DFT results

crystal; symmetry; system; functional; ΔE_sub [eV]
CuAlSeTe; I212121; S substituting for Se, 1 in 8; LDA; -0.49
In4AlAsSb4; Imm2; tin substitutional on antimony (Sn_Sb) (site 2 of 4), 1 out of 12; r2SCAN; 1.03
Rb2NbBr2I4; C2/m; selenium substitutional on iodine (Se_I) (3-fold site), 1 out of 16; PBEsol; 0.20
TiCu8; I4/mmm; platinum substitutional on copper (Pt_Cu) (next to 10 Cu and 2 Ti), 1 out of 24; PBEsol; -1.30